DFT results

RPBE on rescaled r2SCAN geometries gives an isolated 2.34 nm thick (110) slab of Ta in #229 (10-monolayer film, J ∥ [001], 300 K) (remark: not checked against measurements) a ballistic conductance per unit width for a Fermi level shift of -0.2 eV of 53.3 G₀/nm, a ballistic conductance per unit width for a Fermi level shift of -0.1 eV of 51.4 G₀/nm, a ballistic conductance per unit width for a Fermi level shift of +0.1 eV of 46.6 G₀/nm and a ballistic conductance per unit width for a Fermi level shift of +0.2 eV of 43.3 G₀/nm. HSE06 gives F in an interstitial position (Fᵢ) in monoclinic ZrO₂ in #14 (net magnetization 1 μB (q = 0), 0 μB (q = -1), metastable geometry for q = 0) (remark: the host also self-traps holes; from an extrapolated curve; such barriers missed their lab check, and real ones can be far lower) a classical barrier to hole trapping by the defect in charge state -1, from configuration-coordinate curves of 0.01 eV and a Marcus barrier for hole capture in charge state -1 of 0.01 eV. PBEsol predicts that a single Cu adatom at an A-type step on Cu(111) with 50% Al in the edge row, at every other site (remark: the added element's arrangement is assumed) has an adsorption energy difference between the foot of the step and the terrace (step minus terrace, negative if the step is favored) of -0.771 eV. LDA gives perovskite SrTiO3 with 1 Ga for Ti and 1 interstitial H in 4 formula units (lowest arrangement found, stress-free, space group Pm, pseudocubic axes a ≤ b ≤ c) (remark: not checked against measurements) a cell length a of 3.826 Å, a cell length b of 3.892 Å, a c of 3.893 Å, a V per formula unit of 57.97 Å³, an avg. ∠M–X–M (X = anion linking MX₆ octahedra) of 169.3 ° and a largest deviation of α, β or γ from 90° of 0.2 °.